Simulation summary

Mg$_6$Al$_2$O$_9$ in P$\bar{3}$1m
functional: r2SCAN
calculated band-gap energy: 5.78 eV

PbGeO$_4$ in I4$_1$/a
functional: r2SCAN+rVV10
calculated band-gap energy: 0.28 eV

Ni$_6$Ge$_2$Si in P$\bar{6}$2m
functional: r2SCAN
volume: 11.5 A^3/atom

MnSb$_2$O$_6$ in P321
functional: r2SCAN+U
ΔH$_f$: -1.79 eV/atom

Li$_4$HgGe$_2$O$_7$ in Cc
functional: r2SCAN
density: 5.04 g/cm^3
signed distance to the hull of all other phases (positive above): 29 meV per atom
crystal binding energy relative to isolated atoms: 4.32 eV/atom

BaMgSbCl in R$\bar{3}$m
functional: r2SCAN+rVV10
G: 21 GPa
tensile modulus: 53 GPa

Y7AlTcSi7O28 in P1
functional: r2SCAN
G: 60 GPa
tensile modulus: 152 GPa

Ni$_6$GaGe$_2$Sb in P2$_1$/c
functional: r2SCAN
ΔH$_f$: -0.27 eV/atom